{"formula": "MnCoB", "sg": "#69", "xc": "r2SCAN", "site magnetic moment (max.) [Bohr magnetons]": 2.86, "magnetization [T]": 0.80, "abs((N_↑ − N_↓)/(N_↑ + N_↓)) at E_F [%]": 52, "energy advantage of parallel spin alignment over the best alternative arrangement [meV per magnetic atom]": -25}
{"formula": "CeRhZn2", "sg": "#63", "xc": "r2SCAN", "remark": "the magnetic order is undecided", "site magnetic moment (max.) [Bohr magnetons]": 0.37, "magnetization [T]": 0.00, "abs((N_↑ − N_↓)/(N_↑ + N_↓)) at E_F [%]": 0.00, "energy advantage of parallel spin alignment over the best alternative arrangement [meV per magnetic atom]": -4}